Simulation summary

formula & symmetry & system & theory & distance between the Ge-Ge neighbours that the load stretches most (at 0% biaxial strain) [Å] & distance between the Ge-Ge neighbours that the load stretches most (at 0.8% biaxial strain) [Å] & distance between the Ge-Ge neighbours that the load stretches most (at 2% biaxial strain) [Å] & distance between the Ge-Ge neighbours that the load stretches most (at 4% biaxial strain) [Å] & distance between the Ge-Ge neighbours that the load stretches most (at 6% biaxial strain) [Å] & distance between the Ge-Ge neighbours that the load stretches most (at 8% biaxial strain) [Å] \\
\hline
Ge & Fd-3m & in biaxial tension in (110), equal strains in the plane, free along its normal & r2SCAN & 2.460 & 2.475 & 2.500 & 2.541 & 2.583 & 2.628 \\